Calculated properties

Q: What does rev-vdW-DF2 on r2SCAN+rVV10 geometries give for the reaction Si-O + HBr → Si-Br + H-O of one molecule with one Si-O bond in normal-density amorphous SiO2 generated by bond switching (breaking one 1.64 Å bond, chosen for its low saddle-point energy, between an attacked Si with 4 O ligands and a leaving O linking 2 Si at an angle of 113°) (remark: the same calculation in r2SCAN+rVV10 missed its lab check on reaction energies; the glass is a bond-switching model)?
A: The reaction energy (from the free gas and the empty glass, negative if favourable) is 0.55 eV.

Task: estimate the rev-vdW-DF2 result for the reaction CHOH* → HCO* + H* on Rh(100) (remark: not checked against measurements).
Answer: reaction energy (each species adsorbed separately) -0.69 eV

Q: What does r2SCAN+rVV10 give for the reaction Y-O + H2 → Y-H + H-O of one molecule with one Y-O bond in amorphous Y2O3 (at one 2.29 Å bond picked for a low transition state, with the attacked Y bonded to 6 O, and the leaving O to 3 Y at angles of 104° and 151° to the bond) (remark: this method missed its lab check on reaction energies; a learned potential made the glass; other bonds change too; the search is unsure in glasses with a metal; the attacked bond doesn't fully break)?
A: The reaction energy (from the free gas and the empty glass, negative if favourable) is -0.04 eV.

Q: What does rev-vdW-DF2 give for the reaction Si2H6* → 2 SiH3* on Si-terminated PtSi(011) (axes b < a < c) precovered with 15.8 Si per nm² (1.58 nm² cell) (remark: not checked against measurements; the surface itself rearranges; the layer rearranges into a lower form than its reference; the search may have missed a lower arrangement of the layer)?
A: The reaction energy (each species adsorbed separately) is -1.44 eV.

Q: What does rev-vdW-DF2 give for SiFCH3(ads) → SiCH3(ads) + F(ads) on NiSi(010) (Ni/Si termination, b < a < c) (remark: not checked against measurements)?
A: The reaction energy (each species adsorbed separately) is -0.38 eV.

Task: estimate the RPBE//rev-vdW-DF2 result for the reaction Ru(CH2C(CH)CH2)* → Ru* + CH2C(CH)CH2* on Al/Ru-terminated RuAl(110) (remark: this method puts whole depositions too far uphill).
Answer: reaction energy (each species adsorbed separately) 0.63 eV

Task: estimate the RPBE//r2SCAN+rVV10 result for the reaction F* + H* → HF(g) (recombinative desorption) at the two atoms of one dimer (Ge-F and Ge-H) on otherwise chlorine-terminated Ge(001) 2x1 surface (slab model with a 2.56 nm² lateral cell) (remark: not checked against measurements).
Answer: reaction energy (to the separated products) 0.98 eV, reaction energy (to the adsorbed products, before desorption) 0.70 eV and desorption energy of the gaseous product 0.28 eV

Task: estimate the RPBE//rev-vdW-DF2 result for SiF2N(CH3)2* → N(CH3)2* + SiF2* on the Si-terminated HfSi(210) surface (b < c < a) (remark: not checked against measurements).
Answer: reaction energy (each species adsorbed separately) 0.39 eV

Q: What does r2SCAN+rVV10 give for the reaction SnH3* + H* → SnH2* + H2(g) (elimination from an adsorbed fragment; the group's H leaves with the other site's H) at the two atoms of one dimer (Si-SnH3 and Si-H) on otherwise hydrogen-covered, 2×1-reconstructed (001) surface of silicon (simulation box cross-sectional area: 2.36 nm2) (remark: not checked against measurements)?
A: The reaction energy (to the separated products, at the best site found) is 1.06 eV.

Task: estimate the optB88-vdW//rev-vdW-DF2 result for the reaction Al(Me-amd)Cl* → AlCl* + Me-amd* on Al-terminated NiAl(100) (Me-amd: N,N'-dimethylacetamidinate) (remark: this method puts whole depositions too far uphill).
Answer: reaction energy (each species adsorbed separately) -0.07 eV

Q: What does optB88-vdW//rev-vdW-DF2 give for the reaction Al(Me-amd)(C2H5)* → Al(C2H5)* + Me-amd* on Al/Cu-terminated θ-CuAl2(101) (Me-amd: N,N'-dimethylacetamidinate) (remark: this method puts whole depositions too far uphill)?
A: The reaction energy (each species adsorbed separately) is 0.35 eV.

Q: What does HSE06-D3(BJ)//r2SCAN+rVV10 give for the etch step (*N)(*O)2Si(NH2) + HF(g) → (*N)(*O)SiF(NH2) + *OH (HF breaking the Si-O back bond, with a neighbouring group of the surface as the proton's relay) on non-crystalline Si2N2O with functional groups at areal densities of 1.7 nm⁻² (NH2), 3.4 nm⁻² (OH) and 3.4 nm⁻² (NH) (at the Si atom initially bonded to two O (1.63, 1.64 Å) and two N (1.71, 1.72 Å), 1.63 Å bond cleaved, 1.18 nm² surface cell) (remark: not checked against measurements; its edge-sharing tetrahedra may be unusually reactive; one patch of a glass that a learned potential made; one site of one small amorphous model; the surface is metastable, as it has a lower form)?
A: The reaction energy (from the separated reactants to the product) is -0.21 eV.

Q: What does r2SCAN+rVV10//rev-vdW-DF2 give for NH2* + O* -> NH* + OH* on Si/Ti-terminated Ti5Si3 (0001) (remark: not checked against measurements; run without spin, with rev-vdW-DF2's change with spin added; the program warned about an electronic state; an adsorbed atom has sunk below the surface)?
A: The reaction energy (each species adsorbed separately) is 0.62 eV.

Q: What does rev-vdW-DF2 give for CH2NCH* → CH2NC* + H* on η2-CuAl(001) (Al/Cu-terminated, axis convention b < c < a) (remark: not checked against measurements)?
A: The reaction energy (each species adsorbed separately) is 0.78 eV.

Task: estimate the optB88-vdW//rev-vdW-DF2 result for the reaction Zr(CH3CH(CH2)CH3)I3* → Zr(CH3C(CH2)CH3)I3* + H* on Al-terminated D023-ZrAl3(110) (remark: this method puts whole depositions too far uphill).
Answer: reaction energy (each species adsorbed separately) 0.03 eV

Task: estimate the rev-vdW-DF2//r2SCAN+rVV10 result for the reaction Br* + H* → HBr(g) (recombinative desorption) at the two atoms of one dimer (Ge-Br and Sn-H) on otherwise hydrogen-terminated Ge(001) 2x1 surface (slab model with a 2.56 nm² lateral cell) (remark: not checked against measurements).
Answer: reaction energy (to the separated products) 1.52 eV, reaction energy (to the adsorbed products, before desorption) 1.23 eV and desorption energy of the gaseous product 0.29 eV